Simulation summary

Crystal, Space group, Case, Theory, Remark, Result
amorphous In-Ga-Zn oxide (In:Ga:Zn = 1:2:1), -, "Ga atom (bonded to 4 O; 2.89 Å from the defect) at an O vacancy holding one H (charge +1; as H on metal; the missing O was bonded to 1 In and 2 Ga; nearest metals Ga at 1.7 Å, In at 2.7 Å, Ga at 2.9 Å, Ga at 3.0 Å and Zn at 3.1 Å)", r2SCAN, such values missed their lab check; a learned potential made the glass, ⁷¹Ga C_Q 35.8 MHz; electric field gradient asymmetry parameter 0.47
Co, P63/mmc, "step along [0001] on the (10-10) surface, unreconstructed, terrace ending in a close pair of planes, one layer high, from the vicinal (2-1-10) surface with terraces 3.7 Å wide, second lowest-energy edge termination in PBEsol, whose least coordinated atom is Co with 5 neighbours", PBEsol, such dipoles came out smaller than the few measured ones, step-edge dipole p_step per unit cell along the step (positive if the work function drops) 0.312 D
C1 Mo2, "Pbcn, no. 60", "iron diffusing by the vacancy mechanism, on the Mo site, paired with a V_Mo, axes a < c < b", r2SCAN, -, "Q_Bader(Fe), lowest-energy state 0.65 e; local magnetic moment on Fe in the most stable configuration 2.55 μB; relaxation volume in the lowest-energy state -7.1 Å3; nearest iron-carbon separation in the lowest-energy state 1.99 angstrom"
Si2 Ti1, "Cmcm, no. 63", "Cᵢ diffusion, parallel to [001], where diffusion is fastest", r2SCAN + harmonic transition-state theory, "not checked against measurements; most of the impurity would be trapped at vacancies, so a measured diffusivity would be lower", log₁₀[D(100 °C)/(m² s⁻¹)] -28.5; log₁₀[D(400 °C)/(m² s⁻¹)] -18.3; log₁₀[D(800 °C)/(m² s⁻¹)] -13.7; diffusion activation energy Q (from the slope of the Arrhenius plot at 400 °C) 1.68 eV; log10 of the diffusion pre-exponential factor D0 (m²/s) at 400 °C -5.7
reaction H2* → 2 H* on Ru/Si-terminated CsCl-type RuSi(110) precovered with 14.4 H per nm², -, simulation cell of 0.97 nm² in the surface plane, rev-vdW-DF2, not checked against measurements, ΔrE for separately adsorbed species -0.04 eV
Pb substituting for Al at the Σ9 (221)[1-10] symmetric tilt grain boundary in fcc Al, -, "one Pb atom per 0.48 nm² of boundary, pulled along its normal at 0 K with the lateral lattice held, 80-site bicrystal 5.6 Å across at its narrowest with boundaries 14 Å apart, strain counted from the clean bicrystal's length", r2SCAN, -, "length of the most elongated Al–Al bond at 0% strain 2.76 angstrom; r_void (largest void, to the closest nucleus) at 0% applied strain 2.3 angstrom"
gaseous H2NCH2CH2NH2, -, name: ethylenediamine, G0W0@ωB97X-D3(BJ)//ωB97X-D3(BJ), -, "vertical ionization energy from occupied level 1 (counted from the HOMO, degenerate levels as one) 9.3 eV; vertical ionization energy from occupied level 2 (counted from the HOMO, degenerate levels as one) 9.9 eV; vertical ionization energy from occupied level 3 (counted from the HOMO, degenerate levels as one) 12.6 eV; vertical ionization energy from occupied level 4 (counted from the HOMO, degenerate levels as one) 13.2 eV; vertical ionization energy from occupied level 5 (counted from the HOMO, degenerate levels as one) 13.7 eV; vertical ionization energy from occupied level 6 (counted from the HOMO, degenerate levels as one) 15.4 eV"
GaN(101̄0) carrying 8.1 × 10¹⁴ HF cm⁻² on a termination of one OH per top Ga and one H per top N, -, "removal of one surface atom as NH3(g), lateral cell area of 0.99 nm²", rev-vdW-DF2//r2SCAN+rVV10, "not checked against measurements; a rebuilt layer, which a real surface needn't reach; an upper bound", "lowest removal energy found among the sites, with any ligands supplied by the surface 1.48 eV"
aqueous-phase reaction of HF₂⁻ with Si(SiH₃)(OH)₂-SiH₃ (Si cluster model) that breaks the Si-Si bond, -, "1 extra explicit H2O, 1 M etchant, associative mechanism", LC-ωPBE-D3(BJ)/SMD//B3LYP-D4, this method missed its lab check; with so few waters the barrier may be far off, maximum Gibbs energy rise from the reactants or any minimum to a later transition state at 25 °C 77.1 kJ mol⁻¹; log10 of the Eyring rate constant per bond (s⁻¹) at 25 °C and 1 M etchant -0.7
cristobalite-like GeSe2, I-42d, "interstitial W, with the pure elements as reservoirs", HSE06, a lower state may be missing; a hybrid suits this metal reservoir poorly; not checked against measurements, formation energy ΔEf with the Fermi level at the center of the bandgap 2.97 eV; equilibrium charge state for a mid-gap Fermi level 1 e; formation energy at the VBM for charge state +3 0.05 eV; formation energy at the VBM for charge state +2 0.58 eV; formation energy at the VBM for charge state +1 1.74 eV; formation energy at the VBM for charge state 0 3.23 eV
As at the Σ5 symmetric tilt grain boundary on the (310) plane with [001] tilt axis in fcc Cu, -, "most stable solute configuration, Γ = 1/0.81 atoms/nm²", r2SCAN, -, distance between the arsenic solute and its closest copper neighbor 2.30 angstrom; net Bader charge of the As solute -0.40 e; volume of the Voronoi polyhedron around the As solute 12.6 Å3
diamond cubic Si, Fd-3m, "Au on Si's site next to interstitial Li, charge -2, atom: Au with 4 Si at 2.33 to 2.40 Å and 1 Li at 2.40 Å, part of the defect", PBEsol ΔSCF on r2SCAN geometries, "such values missed their lab check, which had only other elements; the reference defect: the ground state's spin is unsure; one k-point can split like atoms by about 0.3 eV; the frozen core may make Au's shifts too large; less sure, as charge may have moved towards the hole", Au 4f core-level binding energy shift relative to substitutional Au on the Si site in charge state -1 -0.73 eV
an O vacancy near the interface of Al-doped HfO2/SiO2 on Si(001), -, "0.8 Å into the amorphous SiO2 from interface 2, the first interface of SiO2 with HfO2, total charge +1, reaction: among the atoms of Si-H-Si, a step that breaks Si-H, O-Si and Hf-O and forms Si-Si, O-Hf, O-Hf, O-H, O-Hf and O-Al", HISS, one path at one site in one model; an end point may not be fully relaxed; may include a change elsewhere in the stack; the products have a lower arrangement; the start differs between HSE06 and r2SCAN; not checked against measurements, reaction energy (negative = exothermic) 1.45 eV
(0001)-oriented α-Al₂O₃ with its surface hydroxylated to 15.3 bridging OH per nm², -, "surface Al atom (bonded to 5 O; 1.4 Å below the adsorbate-free surface's top heavy atom; one of 2 alike) beside reacted TaBr5 (turned into Br5HOTa (with OH from the slab, with no bond to the surface)), adsorption density 0.73 nm⁻²", PBEsol ΔSCF on r2SCAN+rVV10 geometries, "its lab check passed, but had no case like this; its calibration, in a metal, may not carry over; other products may be lower", BE(Al 2p3/2) relative to E_vac of the surface prior to adsorption (single-line experimental calibration) 77.70 eV
cyclopentadiene dehydrogenation (CpH* → (Cp)* + H*) on Rh(100), -, -, harmonic transition-state theory on optB88-vdW//rev-vdW-DF2, the same calculation in rev-vdW-DF2 missed its lab check on barriers, log10 of the forward rate coefficient in s⁻¹ at 200 °C 11.3; log10 of the forward rate coefficient in s⁻¹ at 300 °C 11.7; log10 of the forward rate coefficient in s⁻¹ at 400 °C 11.9; base-10 logarithm of the per-site reverse rate constant in s⁻¹ at 300 °C and unit coverages 4.1; base-10 logarithm of the reactive sticking coefficient at 300 °C 0.0
the aqueous cleavage of the Si-N bond of SiF2-NH in the ring SiF2NH(SiH2NH) (a cluster model of silicon nitride) by HF2⁻, -, "3 further explicit waters, etchant at 1 mol/L, an alternative to the lowest path found, associative path", DLPNO-CCSD(T)/CBS//B3LYP-D4 plus ωB97M-V/SMD solvation, this method missed its lab check; ωB97M-V's Si-N barriers are far below those from measured etch rates, maximum Gibbs energy rise from the reactants or any minimum to a later transition state at 25 °C 29.6 kJ mol⁻¹